Compound; Space group; System; Method; Remark; Result
YAl₃N₄; Cm, No. 8; Ni_Al defect, ordered alloy, Wyckoff position 2a, coordinated by 4 N at an average distance of 1.96 Å; DD-RSH-CAM; "a further charge may be stable; this method missed its lab check"; lowest stable defect charge state -1 e
BaIn; Cmcm; r2SCAN structure, axes c < a < b; PBEsol; -; "specific Sharvin conductance, (001) plane 0.135 ×10¹⁵ S/m²; specific Sharvin conductance, (100) plane 0.148 ×10¹⁵ S/m²; specific Sharvin conductance, (010) plane 0.132 ×10¹⁵ S/m²; specific Sharvin conductance, (110) plane 0.149 ×10¹⁵ S/m²; specific Sharvin conductance, (101) plane 0.149 ×10¹⁵ S/m²; specific Sharvin conductance, (011) plane 0.137 ×10¹⁵ S/m²"
dissociation of adsorbed SiH₂F into adsorbed SiH₂ and an adsorbed F atom on Ni-terminated δ-Ni₂Si(100) (axes b < a < c); -; -; harmonic transition-state theory on rev-vdW-DF2; this method missed its lab check on barriers; "lg(k_fwd/s⁻¹) at 200 °C -0.1; lg(k_fwd/s⁻¹) at 300 °C 2.2; lg(k_fwd/s⁻¹) at 400 °C 3.8; log10 of the reverse rate coefficient in s⁻¹ per surface site at 300 °C, for unit coverages of the reacting species 9.8"
process Br₂ + Te(GeH₃)(GeH₂OH) → TeBr(GeH₃) + GeH₂Br(OH) in the aqueous phase; -; pure water as a continuum only, non-dissociated solutes at 1 mol/L; PBE0-D3(BJ)/SMD//B3LYP-D4; checked against only a few measurements; G(products) − G(reactants) at 25 °C -145.3 kJ/mol
gas-phase dissociative ionization e⁻ + Ru(CO)3(NCMe) → Ru(CO)3⁺ + MeCN + 2 e⁻; -; NCMe: acetonitrile; PBE0-D3(BJ)//ωB97X-D3(BJ); not checked against measurements; Eth (thermochemical, 0 K) 8.94 eV
the gas-phase ion-pair formation e⁻ + In(MeCp)Me2 → InMe2⁺ + MeCp⁻ + e⁻; -; -; r2SCAN-D4//ωB97X-D3(BJ); not checked against measurements; Eth (thermochemical, 0 K) 6.73 eV
the aqueous equilibrium [NbO(O2)(OH)2(H2O)2]⁻ + H2O2 ⇌ [NbO(O2)2(H2O)2]⁻ + 2 H2O; -; ligand, in any protonation state: peroxide; ωB97M-V/SMD//B3LYP-D4 with no outer waters; not checked against measurements, and ωB97M-V/SMD's mean absolute error on binding constants is 8.1 log units; "log K value for the reaction at 25 °C 4.8; standard Gibbs energy of reaction (ΔrG°) at 25 °C -27.4 kJ/mol"
indium gallium zinc oxide; P2/m, No. 10; nearest-neighbor Zn_Ga–Zn_Ga pair, Ga and Zn ordered in rows, charge +1, spin 3/2, about Cs symmetry, nucleus: O with 1 Ga at 1.92 Å and 2 Zn at 2.04 to 2.07 Å, 3.48 Å from the atom with the most spin, mean of 2 alike; r2SCAN on HSE06 geometries; in a test radical the isotropic part was over 25% off the all-electron value; "isotropic hyperfine interaction with the oxygen-17 nucleus -19.8 MHz; ¹⁷O anisotropic hfi parameter (A∥ − a)/2 -22.4 MHz"
Si(111) with one H on each top Si atom; -; "etch step (*Si)SiCl3 + Cl(g) → *Si• + SiCl4(g) (Cl• breaking the last Si-Si back bond; once the site has reacted with 2 HCl), A = 1.15 nm² per surface cell"; rev-vdW-DF2//r2SCAN+rVV10; "not checked against measurements; its electronic state is in doubt; the path was followed in a higher electronic state"; energy of the desorbed gaseous product relative to its adsorbed state 0.33 eV
reaction MoH2Cp2* → MoHCp2* + H* on Mo(110) precovered with 11.4 O per nm²; -; lateral cell area: 1.75 nm²; harmonic transition-state theory on optB88-vdW//rev-vdW-DF2; "the same calculation in rev-vdW-DF2 missed its lab check on clean surfaces' barriers; the layer has a lower arrangement that the search missed; the barrier may be far too high, as the path may not begin at the reactant's lowest pose; the layer rearranges into a higher form than its reference, and a lower one may exist; a lower path, on which other bonds change too, may exist; may be too fast, as any rise to the separated fragments isn't counted"; "lg(k_fwd/s⁻¹) at 200 °C -3.7; lg(k_fwd/s⁻¹) at 300 °C -0.7; lg(k_fwd/s⁻¹) at 400 °C 1.5; log10(sr) at 300 °C, with sr the reactive sticking coefficient without blocking by the layer -4.1"
β-phase Si₃N₄ (0001) surface with areal densities of 6.0 NH₂/nm² and 6.0 NH/nm²; -; band of the antisymmetric N-H stretch of NH2 bonded to Si (one mode per cell) at the reacting site before the step N-HfCl3* + NH3 → N-HfCl2(NH2)* + HCl (earlier: HfCl4 binds at N-H and loses Cl as HCl), A_cell = 1.5 nm²; rev-vdW-DF2; -; mean length of the bonds involved in the stretch 1.018 Å
polar dissociation of an isolated NiCl₂(AsH₃) molecule to NiCl₂⁻ and AsH₃⁺ by electron impact; -; -; CCSD(T)//ωB97X-D3(BJ); not checked against measurements; Eth (thermochemical, 0 K) 7.28 eV
aqueous cleavage of the Si-C bond of Si(OH)3-CH2OH (a cluster model of a low-k film, as made or after a plasma) by acid hydrolysis with H3O⁺; -; 3 more waters included explicitly, 1 mol dm⁻³ etchant, proceeds dissociatively; LC-ωPBE-D3(BJ)/SMD//B3LYP-D4; "this method missed its lab check; probably too high, as the hydronium must stay beside the bond"; "Δ‡G at 25 °C (greatest increase from the reactants or any preceding local minimum) 190.4 kJ/mol; log10 of the Eyring rate constant per bond (s⁻¹) at 25 °C and 1 M etchant -20.6"
bare IrO2(110); -; etch step CHF3(g) → CHF (on 1 O) + 2 F (each on 1 Ir) (CHF3 breaking its C-F bond), 1.20 nm² cell; transition-state theory on r2SCAN+rVV10; "not checked against measurements; a lower path may exist; a structure isn't fully relaxed"; "log10(rate/s⁻¹) per free site, from the gas at 1 Torr and 250 °C -3.0; log10(rate/s⁻¹) per free site, from the gas at 1 Torr and 600 °C -0.9; log10 of the first-order rate constant in s⁻¹ for reaction of the adsorbed reactant at 25 °C -10.5; log10 of the first-order rate constant in s⁻¹ for reaction of the adsorbed reactant at 250 °C -0.3; log10 of the first-order rate constant in s⁻¹ for reaction of the adsorbed reactant at 600 °C 5.2"
3C-metallic silver; -; O diffusing interstitially, path: the lowest for long-range travel; r2SCAN; "a doubtful electronic state; the same calculation in PBEsol missed its lab check"; "pressure derivative of the migration barrier, dE_m/dP 2.8 Å3; strain derivative of the migration barrier for biaxial strain in the (111) plane (tensile positive), minimum over orientations -121 meV/%; strain derivative of the migration barrier for biaxial strain in the (111) plane (tensile positive), maximum over orientations 14 meV/%; change in migration barrier per unit tensile strain, uniaxial stress along [100] -3 meV/%"
cubic TaN(100) + 20.8 F/nm² (adsorbed on the bare surface); -; A = 0.77 nm² per surface cell; r2SCAN+rVV10; "a rebuilt layer, which a real surface needn't reach; r2SCAN+rVV10's magnetism here may be an artefact; the slab may be too thin; the starting surface has a lower form"; "Bader charge averaged over added fluorine atoms that each bind 2 Ta and sit over 0.6 Å below one or more of those -0.77 e; mean fluorine–tantalum bond length for added fluorine that is 2-fold coordinated by tantalum and sits over 0.6 Å below at least one of those atoms 2.085 Å"
alpha-quartz SiO2; P3221; Hf on Si's site next to P on Si's site, charge +1, atom: O with 1 P at 1.51 Å and 1 Hf at 2.00 Å, 1.5 Å from the defect; HSE06 ΔSCF on r2SCAN geometries; such values missed their lab check; O 1s core-level binding energy shift from the defect-free crystal 1.70 eV
P42/nmc tetragonal ZrO₂, Gd on 6.25% of cation sites, compensating O vacancies on 1.56% of O sites; -; in-plane lattice fixed to the polar phase's (001) plane at 0% biaxial strain, most stable orientation of this phase, one Zr₃₀Gd₂O₆₃ special quasirandom structure; r2SCAN+rVV10; -; "crystal density 6.154 g/cc; effective phonon frequency of the polar modes 208 cm^-1"
amorphous mixed oxide of indium, gallium and zinc in the atomic proportions 2:2:1; -; O atom (bonded to 1 In and 2 Ga at 1.85 to 2.15 Å), non-defective cell, melt-quench realization 6; r2SCAN with semicore states; "such values missed their lab check; a learned potential made the glass"; electric quadrupole coupling constant C_Q of the O-17 nucleus 5.01 MHz
adsorbed OsO₄ on hydroxylated alpha-Al₂O₃(0001), 15.3 bridging OH/nm²; -; adsorbed without dissociation, 0.73/nm²; rev-vdW-DF2//r2SCAN+rVV10; not checked against measurements; adsorption energy (negative if bound) -0.54 eV
amorphous Ta₂O₅ with 4.7 OH/nm²; -; "reaction O-H* + Hf(NMe2)4 → O-Hf(NMe2)3* + HNMe2 (Hf(NMe2)4 = tetrakis(dimethylamido)hafnium) at a full inhibitor layer of acetylacetone (enol) (bound by Hacac + OH* → C5H7O2* + H2O; 3.1 per nm²), less one molecule per cell,, slab cell with a surface area of 1.27 nm²"; ωB97M-V//r2SCAN+rVV10; "not checked against measurements; one patch of a glass that a learned potential made; other bonds change too; the slab has a lower form"; "apparent barrier (transition state vs. separated reactants) -2.37 eV; reaction energy from the separated reactants to the adsorbed products -2.93 eV; reaction energy from the separated reactants to the separated products -2.07 eV"
amorphous In2O3; -; O atom (bonded to 4 In at 2.08 to 2.26 Å), defect-free, quenched sample 3; r2SCAN; "such values missed their lab check; a learned potential made the glass"; "electric quadrupole coupling constant C_Q of the O-17 nucleus 1.64 MHz; asymmetry ηQ of the quadrupole coupling tensor 0.85"
an isolated pair of neutral Co and Ba atoms; -; lowest electronic state found, relative to the separate atoms; scalar-relativistic CCSD(T); not checked against measurements; "interaction energy ΔE_int at 1.6 Å 6.651 eV; interaction energy ΔE_int at 1.8 Å 2.020 eV"
PtSi; Pnma; (111) surface, outer planes as cut: Pt/Si/Si/Pt at depths of 0.0/0.1/0.2/0.3 Å, axes: 5.7 × 3.6 × 6.0 Å; rev-vdW-DF2; not checked against measurements; surface formation energy 1.53 J/m²
cleavage of the Si–O bond by NH₃ in water for the Si(OH)F₂-OSiH₃ cluster model of SiO₂; -; associative pathway, 3 additional explicit waters, etchant concentration 1 mol/L; B3LYP-D4/C-PCM; this method missed its lab check; ΔG(lower → upper point) at T = 25 °C using the barrier-determining pair from ωB97M-V 80.6 kJ/mol
amorphous Ga-Zn-O with Ga:Zn = 5:1; -; "O atom (bonded to 3 Ga; 2.89 Å from the defect) at an O vacancy holding one H (charge -1; as H on metal; the missing O was bonded to 3 Ga; nearest metals Ga at 1.5 Å, Ga at 1.7 Å, Ga at 1.9 Å, Ga at 3.3 Å and Ga at 3.5 Å)"; r2SCAN; "not checked against measurements; a learned potential made the glass; metals trap two of the electrons, and in HSE06 such forms are almost never as stable as charge +1; without the cell's charged background, about 0.2 eV higher per unit of positive charge; with the core hole its sign may differ"; "initial-state O 1s binding energy relative to the average for oxygen in the defect-free film 0.03 eV; initial-state O 1s core-level shift (CLS) from the same atom's binding energy in the pristine structure -0.18 eV"
second transition state in the aqueous cleavage of the Si-O bond of SiF3-OSiH3 (a cluster model of SiO2) by water (helped by NH4⁺); -; "3 further explicit waters, etchant at 1 mol/L, associative path; at this point: H transfer"; B3LYP-D4/C-PCM; -; "Si–O_LG distance (LG: leaving group) 1.647 Å; magnitude of the unstable-mode frequency 328 cm^-1"
surface reaction SiF₂N(CH₃)₂_ads → N(CH₃)₂_ads + SiF₂_ads on NiSi₂(111), Si termination; -; -; r2SCAN+rVV10//rev-vdW-DF2; not checked against measurements; energy of reaction with all species adsorbed separately 0.47 eV
amorphous HfAl2O5; -; reaction Al-O + NH3 → Al-NH2 + H-O of one molecule with one Al-O bond, at one 1.83 Å bond picked for a low transition state and for a low product, with the attacked Al bonded to 4 O, and the leaving O to 2 Al and 1 Hf at angles of 109° and 132° to the bond; transition-state theory on r2SCAN+rVV10; "not checked against measurements; a learned potential made the glass; other bonds change too; may be several orders of magnitude too high; the search is unsure in glasses with a metal; no tunnelling or back reaction"; log10 of the reaction rate per bond in s⁻¹ at 25 °C, in equilibrium with the gas at 1 bar -17.2
clean tungsten (110) surface; -; "H2 adsorbed on a full inhibitor layer of pyridine (bound by pyridine → C5H4N* + ½ H2; 4.7 per nm²), slab cell with a surface area of 1.48 nm²"; RPBE//r2SCAN+rVV10; r2SCAN+rVV10 missed its lab check on layers' densities and losses; E_ads of the molecule (negative = bound) 0.09 eV
adsorbed SiH₂Cl₂ on Si-terminated CoSi₂(111); -; -; detailed balance with unit sticking on rev-vdW-DF2; this method missed its lab check on binding energies; "log10(k_des/s⁻¹) at 200 °C 12.5; log10(k_des/s⁻¹) at 300 °C 13.0; log10(k_des/s⁻¹) at 400 °C 13.3"
germanium-I; -; Zn diffusing interstitially, path: the lowest for long-range travel, charge +2; PBEsol; the same calculation in r2SCAN missed its lab check; "lowest principal value of the elastic dipole difference, saddle point minus orientation-averaged ground state (positive = expansive) 0.6 eV; middle eigenvalue of ΔP = P_saddle − ⟨P_ground state⟩, with ⟨ ⟩ the average over orientations (positive for lattice expansion) 2.1 eV; highest principal value of the activation elastic dipole tensor (saddle point minus orientation-averaged ground state, positive for expansion) 2.1 eV"